Calculated properties

TiNbCo4 (#216), 1:1 superlattice | r2SCAN | energy of formation: -0.14 eV per atom
Co4PdPtNi6 (P3m1), 1 + 1 superlattice | EAM (force field) | elastic constant C44: 57.69 GPa | Poisson's ratio (Hill average): 0.337 | longitudinal speed of sound in a polycrystal: 4.971 km/s | transverse speed of sound in a polycrystal: 2.468 km/s | elastic Debye temperature: 363.1 K
Zn2SeS (#115), 1:1 superlattice | HSE06 | mean electron mass: 0.16 electron masses
neptunyl fluoride, 2D form, parallel bilayer, O-on-F stacking | BEEF-vdW | electron affinity: 7.55 eV
Ca2MoWO8 (#82), 1:1 superlattice | PET-OMat-S (machine-learned potential) | bulk modulus: 73 GPa
TiCoRhSi (#67), 1:1 superlattice | v2-sregTM | density of states within about 0.4 eV of the Fermi level: 0.503 states/eV per atom | spin polarisation near the Fermi level: 19.84 % | largest spin moment on one atom: 0.298 μB
ScRh2NiC (P4/mmm) | MS2 (remark: doubtful: it includes the strain energy of another functional's geometry) | energy of formation: -0.33 eV per atom
SnPbBi2O4Cl2 (#38) | r2SCAN | volume: 19.3 Å³ per atom
ZrTiMo2Mg2C2 (P3m1), 2 + 2 superlattice | PET-OMat-S (machine-learned potential) | energy of formation: -0.24 eV per atom
Sr2La2CoRh (#38), 1:1 superlattice | r2SCAN+rVV10 | density of states within about 0.4 eV of the Fermi level: 0.926 states/eV per atom
Ta5V5Cu2 (Pmmm), 1 + 1 superlattice | PET-OMAD-S (machine-learned potential) | shear modulus (Hill average): 37.21 GPa | Young's modulus (Hill average): 104.0 GPa | Poisson's ratio (Hill average): 0.398 | longitudinal speed of sound in a polycrystal: 4.287 km/s | transverse speed of sound in a polycrystal: 1.764 km/s | elastic Debye temperature: 241.6 K
LaCoIn2Bi (#123) | r2SCAN | density of states within about 0.4 eV of the Fermi level: 0.682 states/eV per atom | shear modulus (Hill average): 24.79 GPa | Young's modulus (Hill average): 66.16 GPa | elastic constant C11: 134.4 GPa | elastic constant C12: 39.97 GPa | elastic constant C13: 37.04 GPa
CsRbH2Te2 (#11), 2:2 superlattice | HSE06 | density: 3.404 g/cm³ | mean distance to the nearest neighbour: 2.240 Å | lattice constant a: 5.147 Å | lattice constant b: 5.910 Å | lattice constant c: 15.37 Å | β of the conventional cell: 97.05 °
ruthenium dioxide (#136) | LDA (remark: doubtful: it includes the strain energy of another functional's geometry) | energy of formation: -1.42 eV per atom [experimental value: formation enthalpy = -72.8 kcal/mol, or -1.05 eV/atom (298 K)]
CdHfPd2 (Fm-3m) | rSCAN | theoretical band gap: 0.00 eV
MgSiAsP (#81), 2:2 superlattice | PBEsol | hole mass (harmonic mean over directions): 0.284 m_e | shear modulus (Hill average): 28.61 GPa | Young's modulus (Hill average): 75.20 GPa | Poisson's ratio (Hill average): 0.314 | longitudinal speed of sound in a polycrystal: 5.942 km/s | transverse speed of sound in a polycrystal: 3.092 km/s
Ti6SnGeN2 (#38), 1:1 superlattice | HSE06 | density of states within about 0.4 eV of the Fermi level: 0.425 states/eV per atom
zinc diarsenide (#98) | PBEsol | density: 5.711 g/cm³ | mean distance to the nearest neighbour: 2.476 Å | lattice constant a: 7.570 Å | lattice constant c: 4.368 Å | mean distance from Zn to its 4 nearest neighbours: 2.526 Å [experimental value: ZnAs2 (orthorhombic): density = 5.08 g/cm³]
Sc4ZrTiO2 (#187), 1:1 superlattice | SevenNet-l3i5 (machine-learned potential) (remark: doubtful: it relaxed to a cell whose proportions differ from the given one's by over 8%) | energy of formation: -1.25 eV per atom
CaPbCu4O6 (Pmm2), 1 + 1 superlattice | SevenNet-l3i5 (machine-learned potential) | shear modulus (Hill average): 22.00 GPa | Young's modulus (Hill average): 58.80 GPa | highest zone-centre vibration of the computed cell: 575.3 cm⁻¹ | Poisson's ratio (Hill average): 0.337 | longitudinal speed of sound in a polycrystal: 3.828 km/s | transverse speed of sound in a polycrystal: 1.900 km/s
NdPt2SiGe (I4mm), 1 + 1 superlattice | mBEEF (remark: doubtful: the cell isn't fully relaxed) | net moment: 0.71 μB per atom
B35 iron germanide | PET-OMat-S (machine-learned potential) | energy of formation: -0.14 eV per atom
delafossite copper aluminum oxide (#166) | AM05 | mean electron mass: 0.69 electron masses
AgCu2Br4 (#111) | PET-MAD-S 1.6 (machine-learned potential) | bulk modulus: 21 GPa
Mo3WS4Se4 (Pm) | r2SCAN+D3(BJ) | energy of formation: -0.88 eV per atom
SrAu2Sn2 (#129) | SCAN | density of states within about 0.4 eV of the Fermi level: 0.395 states/eV per atom
InSb2Se, 2D form, parallel bilayer, Sb-on-Se stacking | r2SCAN+D3(BJ) | density of states within about 0.2 eV of the Fermi level: 0.417 states/eV per atom | binding energy of the two layers: 0.305 J/m²
Hf2CSe (R3m) | MVS | density of states within about 0.4 eV of the Fermi level: 0.137 states/eV per atom
RhAl2 (#225) | PBEsol+DMFT | largest lasting moment of a d shell in the paramagnet: 0.000 μB | largest instantaneous moment of a d shell: 1.062 μB | mass enhancement of the quasiparticles: 1.028
SnSiO4 (#119) | LAK | energy of formation: -2.21 eV per atom
CaBi2O4 (C2/m) | TASK | median energy of the optical transitions: 7.955 eV
Hf2Ta2InGa (#10), 1:1 superlattice | r2SCAN | energy of formation: -0.13 eV per atom